Within LDA, Al1 Cr1 N2 Ti4 [P-6m2] is found to have a density of states within about 0.2 eV of the Fermi level of 0.691 states/eV per atom, a spin polarisation near the Fermi level of 2.54 % and a largest spin moment on one atom of 2.360 μB.

ordered CsRbTe0.5Se0.5 [Imma] was studied in r2SCAN, where its formation energy equals -1.24 eV/atom.

A freestanding sheet of Re1 Te2 [P-1] (2 layers thick) was studied in rVV10, where its calculated smallest direct gap equals 0.921 eV.

A neutral La-on-Sr antisite in Ca3 La1 Sr2 Te6 [C2/m] (simulation box of 36 atoms) was studied in PBEsol, where its density of states within about 0.4 eV of the Fermi level equals 0.335 states/eV per atom.

The (110) surface of LaTl5Te4 [C2/m] (8.9 Å film) was studied in LDA, where its calculated band gap equals 1.14 eV.

Cl substituting for P in CaCu2P2 [I4/mmm] (1 in 18) was studied in LDA (remark: doubtful: it includes the strain energy of another functional's geometry), where its substitution energy equals -0.05 eV.

Ni substituting for Co (site 2 of 2) in LaYCo4 [Pmmm] (1 in 16) was studied in PBEsol, where its substitution energy equals -0.25 eV.

Within r2SCAN, Mo3 Ru5 [P-6m2] is found to have a density of states within about 0.4 eV of the Fermi level of 0.913 states/eV per atom.

Within PET-OMat-S (machine-learned potential), a neutral S-on-Se antisite (site 7 of 7) in ordered VPtS0.5Se3.5 [Pm] (relative to the pure elements, supercell of 24 atoms) (remark: doubtful: it includes the strain energy of another functional's geometry) is found to have a formation energy of -0.04 eV.

Within PBEsol, Se incorporated on the O sublattice (site 3 of 3) in In1 Na3 O8 P2 [C2/m] (1 out of 24) is found to have a substitution energy of 4.03 eV.

Within PBEsol, Lu2 O7 Si2 [P2_1/c] (remark: without LO-TO splitting) is found to have a highest zone-center phonon of 1124 cm-1.

Within r2SCAN, a (010)-oriented film of Cu1 P4 (~7 Å thick, outermost P replaced by As) is found to have a work function of 4.83 eV.

Mg2 Zn1 Zr2 [I4/mmm] was studied in PBEsol, where its bulk modulus equals 70 GPa.

A neutral Pd vacancy defect (8-fold site) in La1 Pd4 Zn1 [Cmmm] (relative to the pure elements, supercell of 36 atoms) was studied in optPBE-vdW (remark: doubtful: it includes the strain energy of another functional's geometry), where its formation energy equals 1.44 eV.

Within r2SCAN, Mg5 Zr4 [I4/mmm] is found to have a formation energy of 0.01 eV/atom.

Within AM05, Zn incorporated on the Al sublattice (site 1 of 5) in ordered AlP0.2Sb0.8 [R3m] (1 out of 20) is found to have a calculated widest gap near the Fermi level of 0.641 eV and a calculated gap between filled and empty levels of 0.000 eV.

Within vdW-DF3-opt2, a (100) slab of Pt5 Rh2 [C2/m] (film thickness 8.6 Å) (remark: doubtful: it includes the strain energy of another functional's geometry) is found to have a surface energy of 2.55 J/m2.

Al1 Cu1 Ti2 [Pmmm] was studied in WC, where its density of states within about 0.4 eV of the Fermi level equals 0.911 states/eV per atom.

Within mBEEF, Ta incorporated on the Ti sublattice (site 2 of 2) in C6 Ti3 V1 Zr2 [P4/mmm] (1 out of 12) is found to have a density of states within about 0.4 eV of the Fermi level of 0.268 states/eV per atom.

Ca3Pd2As4 [C2/m] was studied in MACE-MPA-0 (machine-learned potential), where its bulk modulus equals 58 GPa.

Within HSE06, a (110)-oriented film of O2 Rb1 Sc1 (≈10-Å-thick layer with the outermost Rb substituted by K, indices in the ordered crystal's lattice basis) is found to have an ionization potential of 5.35 eV.

Within HSE06, Ru1 Sn1 Ti1 V1 [F-43m] is found to have a largest spin moment on one atom of 2.658 μB.

Within HSE06, Fe7Pt3Ni2 [P2/m] (remark: doubtful: the cells may be in different spin or electronic states, so their differences needn't come from the stated change) is found to have a density of states within about 0.4 eV of the Fermi level of 0.357 states/eV per atom, a spin polarisation near the Fermi level of -56.56 % and a largest spin moment on one atom of 3.291 μB.

Within MACE-MPA-0 (machine-learned potential), Fe1 Ga1 Zr4 [P4/mcc] (remark: without LO-TO splitting) is found to have a highest zone-center phonon of 241 cm-1.